Calculations on Fr2ZnF4 [I4/mmm] with DFT (PBEsol) (remark: doubtful) yield a hole mass (harmonic mean over directions) of 4.184 m_e.
With r2SCAN meta-GGA, we obtain for Cu2CdGeS3Se [Cm] a hole mass (harmonic mean over directions) of 0.304 m_e.
With r2SCAN meta-GGA, we obtain for CsRbCaBr4 [I4mm] a hole mass (harmonic mean over directions) of 2.334 m_e.
With r2SCAN meta-GGA, we obtain for Na6Al2As3P [Cm] (remark: doubtful: two programs disagree under PBEsol) a hole mass (harmonic mean over directions) of 1.537 m_e.
With r2SCAN meta-GGA, we obtain for KMgPCl6 [P312] (remark: doubtful) a hole mass (harmonic mean over directions) of 6.653 m_e.
Calculations on ScSb3STe5 [Pm] with r2SCAN+D3(BJ) yield a hole mass (harmonic mean over directions) of 0.238 m_e.
With DFT (PBEsol), we obtain for Li2LaBiSe2S2 [P2/m] a hole mass (harmonic mean over directions) of 0.340 m_e, a shear modulus (Hill average) of 22.93 GPa, a Young's modulus (Hill average) of 58.31 GPa, a highest zone-centre vibration of the computed cell of 278.4 cm⁻¹, a Poisson's ratio (Hill average) of 0.271 and a longitudinal speed of sound in a polycrystal of 3.716 km/s.
With DFT-LDA, we obtain for RbKS [F-43m] (remark: doubtful) a hole mass (harmonic mean over directions) of 2.715 m_e.
With DFT (PBEsol), we obtain for ZnInGaZrN4 [Pm] a hole mass (harmonic mean over directions) of 0.315 m_e, a shear modulus (Hill average) of 52.44 GPa, a Young's modulus (Hill average) of 140.8 GPa, a Poisson's ratio (Hill average) of 0.342 and a longitudinal speed of sound in a polycrystal of 5.969 km/s.
Calculations on SrSc2Se4 [Fd-3m] with r2SCAN meta-GGA (remark: doubtful) yield a hole mass (harmonic mean over directions) of 1.133 m_e.
With DFT-LDA, we obtain for RbKPtC2 [P3m1] (remark: doubtful) a hole mass (harmonic mean over directions) of 0.449 m_e.
With r2SCAN+D3(BJ), we obtain for PoGa2S4 [I4/m] a hole mass (harmonic mean over directions) of 0.952 m_e.
Calculations on LiC2N2Br [C2/m] with TASK (remark: doubtful) yield a hole mass (harmonic mean over directions) of 1.874 m_e.
Calculations on RbCsSc2S4 [P-6m2] with r2SCAN meta-GGA yield a hole mass (harmonic mean over directions) of 0.658 m_e.
With mBJ, we obtain for CsBiS2 [R3m] a hole mass (harmonic mean over directions) of 1.911 m_e.
With DFT (PBEsol), we obtain for ScHfSbO6 [P312] a hole mass (harmonic mean over directions) of 1.338 m_e, a shear modulus (Hill average) of 82.12 GPa, a Young's modulus (Hill average) of 211.6 GPa, an elastic constant C11 of 317.2 GPa and an elastic constant C12 of 147.1 GPa.